Task: estimate the r²SCAN+rVV10 result for C21H21NO (P1).
Answer: electron effective mass at 6° from the normal to the bc plane 3.0 mₑ, electron effective mass me* at 6° from c 10 mₑ and conduction-band effective mass 6° off the ac-plane normal 20 mₑ

Task: estimate the r2SCAN result for NpRhBa2S6 (C2/m).
Answer: electron effective mass at 2° from the normal to the bc plane 1.5 mₑ, effective mass of electrons along the crystallographic b axis 3.5 mₑ and electron effective mass me* at 2° from c 6.4 mₑ

Task: estimate the r²SCAN+rVV10 result for Np2LiRbSe4 (Cmcm).
Answer: effective mass of electrons along the crystallographic a axis 0.067 mₑ and effective mass of electrons along the crystallographic b axis 0.76 mₑ

Task: estimate the r²SCAN+rVV10 result for C24H28O11S2 (C2).
Answer: effective mass of electrons along the crystallographic b axis 2.4 mₑ

Task: estimate the r2SCAN result for YTl3As2O6 (P-3m1).
Answer: effective mass of conduction electrons within the a–b plane 2.4 mₑ and conduction-band effective mass along c 4.0 mₑ

Q: What does r2SCAN give for K2Rb3AtO6 (C2/m)?
A: The electron effective mass at 9° from c* is 0.68 mₑ, the electron mass 9° off the a-axis is 0.78 mₑ and the effective mass of electrons along the crystallographic b axis is 0.83 mₑ.

Task: estimate the r2SCAN result for Li3SrCuN2 (I41md).
Answer: effective mass of conduction electrons within the a–b plane 0.24 mₑ and conduction-band effective mass along c 43 mₑ

Q: What does r²SCAN+rVV10 give for YAsS3 (Ama2)?
A: The effective mass of electrons along the crystallographic b axis is 0.24 mₑ, the conduction-band effective mass along c is 0.28 mₑ and the effective mass of electrons along the crystallographic a axis is 1.2 mₑ.

Task: estimate the r²SCAN+rVV10 result for PrRbSeS (R3m).
Answer: effective mass of conduction electrons within the a–b plane 0.49 mₑ and conduction-band effective mass along c 0.72 mₑ

Q: What does r2SCAN give for Li4GeTcO6 (C2)?
A: The effective mass of electrons along the crystallographic b axis is 3.4 mₑ, the electron effective mass at 8° from [10−1] is 5.1 mₑ and the electron effective mass at 8° from [101] is 16 mₑ.

Task: estimate the r2SCAN result for PbCaNa2O4 (P2/m).
Answer: electron mass 6° off the a-axis 0.32 mₑ, effective mass of electrons along the crystallographic b axis 0.35 mₑ and electron effective mass at 6° from c* 0.42 mₑ

Q: What does r²SCAN+rVV10 give for C10H16B2N2O2 (C2/c)?
A: The effective mass of electrons along the crystallographic b axis is 2.2 mₑ and the conduction-band effective mass along c is 2.7 mₑ.